Simulation summary

## the second transition state in the aqueous cleavage of the Sn-N bond of Sn(OH)3-NHSn(OH)3 (a cluster model of the oxidised surface of a nitride of Sn) by HF with H3O⁺, 3 further explicit waters, etchant at 1 mol/L, its parts already together, a path on which the metal first binds the new group; at this point: Sn-N breaks and H transfer
B3LYP-D4/C-PCM results
interatomic distance r(Sn-N) for the bond to the departing group: 3.187 angstrom
imaginary frequency magnitude: 170 cm⁻¹